DFT results

monoclinic Nb2TiVO8 (space group C2/m) / PBE / shortest distance from Nb to its first shell of neighbours: 2.006 Å / longest distance from Nb to its first shell of neighbours: 2.027 Å
ZrTi2NbSi8 (space group Pm) / r2SCAN / shortest distance from Nb to its first shell of neighbours: 2.650 Å / longest distance from Nb to its first shell of neighbours: 2.910 Å